With DFT (r2SCAN), we obtain for the (101) surface of Au2O3 (Fdd2) (ending in O over Au and, on the other side, ending in AuO over O) a surface energy averaged over both terminations of 0.93 J m-2, an occupied surface-state energy relative to the VBM of 0.21 eV, an unoccupied surface-state position below the conduction band edge of 0.97 eV and a mean surface stress (fxx + fyy)/2 (tension positive) of -0.2 N/m.
With hybrid DFT (HSE06), we obtain for a Ca_{Ge} center in titanite-type CaGe2O5 (#15) (position 4a, x/a = 0, y/b = 0, z/c = 0) a trap level Et − Ev (-/2+) of 0.79 eV, a trap depth Ec − Et (-/2+) of 3.84 eV, a trap level Et − Ev (2-/-) of 1.56 eV and a trap depth Ec − Et (2-/-) of 3.07 eV.